First-principles data

PBEsol+DMFT at 600 K, paramagnetic gives MnTi2I6 (P-31m) (double counting: following, kelvin: 600) a largest long-time local moment (z component, paramagnetic DMFT) of 4.9 μ_B and a largest equal-time local moment along one axis in DMFT of 4.88 μ_B. PBEsol+DMFT at 600 K, paramagnetic predicts that Mn5O8 (C2/m) (double counting: following, kelvin: 600) has a largest long-time local moment (z component, paramagnetic DMFT) of 4.8 μ_B and a largest equal-time local moment along one axis in DMFT of 4.83 μ_B. PBEsol+DMFT at 600 K, paramagnetic gives elpasolite Cs$_{2}$KCoF$_{6}$ (double counting: following, kelvin: 600) a largest long-time local moment (z component, paramagnetic DMFT) of 3.8 μ_B and a largest equal-time local moment along one axis in DMFT of 3.82 μ_B. PBEsol+DMFT at 600 K with a fixed double counting, paramagnetic gives triclinic Li$_{2}$CrO$_{3}$ (No. 2) (double counting: fixed, kelvin: 600) a largest long-time local moment (z component, paramagnetic DMFT) of 1.9 μ_B and a largest equal-time local moment along one axis in DMFT of 2.33 μ_B. PBEsol+DMFT at 1200 K, paramagnetic predicts that tetragonal Mg$_{2}$CoF$_{6}$ (No. 136) (double counting: following, kelvin: 1200) has a largest long-time local moment (z component, paramagnetic DMFT) of 2.9 μ_B and a largest equal-time local moment along one axis in DMFT of 2.96 μ_B. PBEsol+DMFT at 600 K with U = 12 eV, paramagnetic gives monoclinic La$_{2}$NiAlO$_{6}$ (No. 12) (u: 12.0, double counting: following, kelvin: 600) a largest long-time local moment (z component, paramagnetic DMFT) of 1.0 μ_B and a largest equal-time local moment along one axis in DMFT of 1.38 μ_B. PBEsol+DMFT at 600 K, paramagnetic gives hexagonal cesium cobalt trichloride (CsCoCl$_{3}$) (No. 194) (double counting: following, kelvin: 600) a largest long-time local moment (z component, paramagnetic DMFT) of 2.9 μ_B and a largest equal-time local moment along one axis in DMFT of 2.89 μ_B. PBEsol+DMFT at 600 K, paramagnetic gives monoclinic Fe$_{4}$O$_{5}$ (No. 12) (double counting: following, kelvin: 600) a largest long-time local moment (z component, paramagnetic DMFT) of 4.8 μ_B. PBEsol+DMFT at 600 K with U = 7 eV and a fixed double counting, paramagnetic gives monoclinic LiCo$_{2}$FeS$_{4}$ (No. 5) (u: 7.0, double counting: fixed, kelvin: 600) a largest long-time local moment (z component, paramagnetic DMFT) of 2.8 μ_B and a largest equal-time local moment along one axis in DMFT of 3.02 μ_B. PBEsol+DMFT at 600 K with U = 5.8 eV, paramagnetic predicts that trigonal MnTiSe$_{2}$ (No. 164) (u: 5.8, double counting: following, kelvin: 600) has a largest long-time local moment (z component, paramagnetic DMFT) of 4.7 μ_B and a largest equal-time local moment along one axis in DMFT of 4.76 μ_B. PBEsol+DMFT at 600 K with a fixed double counting, paramagnetic gives CrVO3 (R-3) (double counting: fixed, kelvin: 600) a largest long-time local moment (z component, paramagnetic DMFT) of 2.9 μ_B and a largest equal-time local moment along one axis in DMFT of 3.06 μ_B.